Crystal & Space group & System & Method & Remark & Result \\
\hline
GaAl2P3 & Cc & - & PET-OMat-S+D3(BJ) (machine-learned potential) & - & energy relative to the Imm2 ordering -0.021 meV atom⁻¹ \\
HfSn3O8 & C222 & - & DFT (PBEsol) & - & volume per atom 13.8 A^3/atom \\
Li2NbVF6 & R3 & +3.38% shear strain between [0001] and [11-20] & GW (G0W0@PBE) & doubtful & calculated smallest direct gap 0.785 eV \\
MnCoNi2 & #47 & +1.5% uniaxial strain along [010], other dimensions held & BLYP & - & net spin moment 1.54 Bohr magnetons per atom \\
Pr2Mn3C6 & #65 & - & DFT (PBE) & - & formation energy 0.25 eV atom⁻¹ \\
ZrNi3 & #221 & - & EAM (force field) & without LO-TO splitting & highest-frequency Γ mode without LO–TO splitting 307 cm⁻¹ \\
LuInO3 & #194 & - & PBE+D3 & - & formation energy -2.66 eV atom⁻¹ \\
AgPb4O4Cl & - & sheet & DFT (PBE) & - & valence band maximum below the vacuum level 5.65 eV \\